Simulation summary

According to r2SCAN with HSE06 band edges, Mg substituting for Ga (Mg_Ga) in ordered In1.75Ga0.25O3 (C2/c, #15) (remark: further charges may be stable) has a zero-phonon line for electron capture in charge state 0 of 1.79 eV, a lattice relaxation energy for electron capture by the 0 charge state of 0.96 eV, an average vibrational quantum for electron capture by a centre of charge 0 of 47 meV, a lower bound to the Huang-Rhys S factor for electron capture at a centre in charge state 0 of 20.3, a classical NMP barrier (e⁻ capture, initial charge state 0) of 0.18 eV and an Eem (radiative e⁻ capture, initial charge 0) of 0.83 eV.
According to DFT-r2SCAN, the (1 0 0) surface of Na5WO4N (Cmc21, #36) (2 Na termination above 2 O, from the bulk band edges) has an IP of 3.55 eV.